Computed values

[rSCAN] tin molybdenum telluride SnMoTe4, 2D sheet: density of states within about 0.2 eV of the Fermi energy = 0.642 states/eV per atom
[BEEF-vdW] molybdenum gallium carbide Mo2Ga2C (P6_3/mmc, no. 194): density of states within about 0.2 eV of the Fermi energy = 0.429 states/eV per atom
[mBEEF] WSnS2Se2 (P-3m1): density of states within about 0.2 eV of the Fermi energy = 0.276 states/eV per atom
[LDA] yttrium gallium selenide Y2Ga2Se (R-3m, no. 166), under biaxial strain of +3% in the (0001) plane: density of states within about 0.2 eV of the Fermi energy = 0.263 states/eV per atom, strain energy E_s = 21.00 meV per atom, avg. in-plane stress (+ = tension) = 5.096 GPa
[LDA] intermetallic OsRuRh8 (P2/m, no. 10), under biaxial strain of -3% in the (100) plane (remark: doubtful: the average over energy may be far from the value at the Fermi level itself, and can even change the other way): density of states within about 0.2 eV of the Fermi energy = 1.111 states/eV per atom
[LDA] platinum phosphide PtP (R-3m, no. 166), under biaxial strain of -4.5% in the (0001) plane: density of states within about 0.2 eV of the Fermi energy = 0.443 states/eV per atom, average band velocity magnitude at E_F = 7.012 10⁵ m/s
[r2SCAN] V4W5 (C2/m): density of states within about 0.2 eV of the Fermi energy = 0.731 states/eV per atom
[LDA] Ca2N2Br (C2/c, no. 15), +1% biaxial strain in (010), no Poisson relaxation (remark: doubtful: the average over energy may be far from the value at the Fermi level itself, and can even change the other way): density of states within about 0.2 eV of the Fermi energy = 0.430 states/eV per atom
[r2SCAN] TiTa2SiC4 (P3m1, no. 156), under biaxial strain of -1% in the (10-10) plane: density of states within about 0.2 eV of the Fermi energy = 0.430 states/eV per atom, strain energy E_s = 2.376 meV per atom, avg. in-plane stress (+ = tension) = -3.112 GPa
[TPSS] intermetallic PtAg (R-3m, no. 166), under an applied pressure of 7.5 GPa: density of states within about 0.2 eV of the Fermi energy = 0.653 states/eV per atom, average band velocity magnitude at E_F = 5.512 10⁵ m/s
[optB88-vdW] NbRuIrCu (Pmmm), -1.2% biaxial strain in the (001) plane: density of states within about 0.2 eV of the Fermi energy = 0.956 states/eV per atom, average band velocity magnitude at E_F = 2.762 10⁵ m/s, strain energy E_s = 4.620 meV per atom, avg. in-plane stress (+ = tension) = -4.247 GPa
[r2SCAN] W3Si2 (P4/mbm): density of states within about 0.2 eV of the Fermi energy = 0.446 states/eV per atom